Simulation summary

Compound  Symmetry  Method  Remark  Result  experiment
PrSF  P4/nmm, tetragonal  HSE  4f levels left out  computed least direct gap 2.08 eV  optical gap 2.6 eV (tetragonal, PbFCl type, diffuse reflectance)
AuI  P42/ncm, tetragonal  HSE  -  computed least direct gap 2.72 eV  -
RbSnBr3  Pnma, orthorhombic  HSE  -  computed least direct gap 1.60 eV; computed band gap with spin-orbit coupling 1.37 eV  -
TeSeO4  Ima2, orthorhombic  HSE  -  computed least direct gap 4.31 eV  -